Computed values

Crystal	Case	Method	Remark	Γ-valley offset from the conduction band edge in the undoped material [eV]	Change in Γ-valley energy upon doping, measured from the conduction band edge [eV]	Δ-valley energy at 0.81 Γ–X relative to the CBM (undoped) [eV]	Doped-minus-undoped energy of the conduction valley at fraction 0.81 along Γ–X, each referenced to its own band edge [eV]
Al-doped Ge (Fd-3m, 6.8×10²⁰ cm⁻³, 1.56 at.% substitutional Al)	periodically repeated neutral dopants, lattice constants fixed at the undoped r2SCAN values, no SOC, L-point conduction band edge	HSE06 on r2SCAN geometries	not checked against measurements	-0.042	0.032	0.322	-0.021